DFT results

r2SCAN predicts that an O atom (bonded to 3 In and 1 Ga; 3.34 Å from the defect) at interstitial H (charge +1; as a hydroxyl; nearest metals Ga at 2.5 Å, Ga at 2.6 Å, Ga at 2.7 Å, In at 2.8 Å and Zn at 2.8 Å) in a-InGaZnO4 (cooling rate 270 K/ps) (remark: such values missed their lab check; a learned potential made the glass) has a C_Q(¹⁷O) of 1.69 MHz and a quadrupolar asymmetry parameter η_Q of 0.89.
HSE06 on r²SCAN geometries predicts that an O atom (bonded to 1 In, 1 Ga and 2 Zn; 3.49 Å from the defect) at an O vacancy holding two H (charge 0; as two H on metals; the missing O was bonded to 1 In, 1 Ga and 2 Zn; nearest metals Ga at 1.9 Å, Zn at 2.1 Å, Zn at 2.1 Å, In at 2.4 Å and Zn at 3.3 Å) in In-Ga-Zn oxide (amorphous, 2:1:3 metal atomic ratio) (remark: such values missed their lab check; a learned potential made the glass) has a C_Q(¹⁷O) of 4.45 MHz.
r2SCAN gives an O atom (bonded to 4 In; to 3 In without the defect; 3.33 Å from the defect) at an O vacancy (charge +2; the missing O was bonded to 3 In and 1 Ga; nearest metals In at 2.4 Å, In at 2.4 Å, In at 2.7 Å, Ga at 3.0 Å and Ga at 3.5 Å) in amorphous InGaO_x (In/Ga = 3/1) (remark: such values missed their lab check; a learned potential made the glass; includes a lasting rearrangement of the glass; the sign means little, as η is near 1) a C_Q(¹⁷O) of -2.81 MHz and a quadrupolar asymmetry parameter η_Q of 0.94.
LAK on r²SCAN geometries gives an O atom (bonded to 2 In, 1 Ga and 1 Zn; 3.60 Å from the defect) at an O vacancy (charge +2; the missing O was bonded to 2 In, 1 Ga and 1 Zn; nearest metals Zn at 2.2 Å, Ga at 2.4 Å, In at 2.4 Å, In at 2.6 Å and Zn at 3.5 Å) in In-Ga-Zn oxide (amorphous, 2:1:1 metal atomic ratio) (remark: such values missed their lab check; a learned potential made the glass; the sign means little, as η is near 1) a C_Q(¹⁷O) of -2.00 MHz.
r2SCAN predicts that an O atom (bonded to 3 Ga; 2.62 Å from the defect) at an O vacancy (charge +2; the missing O was bonded to 3 Ga; nearest metals Ga at 1.9 Å, Ga at 2.1 Å, Ga at 2.3 Å, Ga at 3.0 Å and Ga at 3.1 Å) in am-Ga2O3 (remark: such values missed their lab check; a learned potential made the glass; includes a lasting rearrangement of the glass) has a C_Q(¹⁷O) of 5.83 MHz and a quadrupolar asymmetry parameter η_Q of 0.54.
r2SCAN gives an O atom (bonded to 2 In and 2 Zn; 1.68 Å from the defect) at interstitial H (charge +1; as a hydroxyl; nearest metals In at 2.6 Å, Zn at 2.6 Å, In at 2.7 Å, In at 2.9 Å and In at 3.0 Å) in amorphous InZnO_x (In/Zn = 1/1) (remark: such values missed their lab check; a learned potential made the glass; includes a lasting rearrangement of the glass) a C_Q(¹⁷O) of -2.96 MHz and a quadrupolar asymmetry parameter η_Q of 0.33.
r2SCAN gives an O atom (bonded to 1 In and 3 Zn; 3.28 Å from the defect) at an O vacancy (charge 0; the missing O was bonded to 1 Ga and 3 Zn; nearest metals Zn at 1.4 Å, Zn at 1.6 Å, Zn at 2.0 Å, Ga at 2.5 Å and Zn at 2.9 Å) in In-Ga-Zn oxide (amorphous, 1:3:6 metal atomic ratio) (remark: such values missed their lab check; a learned potential made the glass) a C_Q(¹⁷O) of 2.11 MHz and a quadrupolar asymmetry parameter η_Q of 0.57.
r2SCAN predicts that an O atom (bonded to 2 In and 1 Ga; 3.23 Å from the defect) at an O vacancy (charge +2; the missing O was bonded to 2 In and 1 Ga; nearest metals In at 2.2 Å, In at 2.2 Å, Ga at 2.3 Å, Ga at 3.5 Å and Ga at 3.5 Å) in amorphous In-Ga oxide (In:Ga = 1:1) (remark: such values missed their lab check; a learned potential made the glass) has a C_Q(¹⁷O) of 4.60 MHz and a quadrupolar asymmetry parameter η_Q of 0.38.